DFT results

Formula & Symmetry & Case & Functional & Density of states within about 0.2 eV of the Fermi level [states/eV per atom] \\
\hline
Y₂IrSi₂ & C2/m, no. 12 & (010) facet, 4.2-Å-thick slab & r2SCAN meta-GGA & 0.756 \\
NiCu₃ & R-3m, no. 166 & (11-20) facet, 6.2-Å-thick slab & SOGGA & 0.764 \\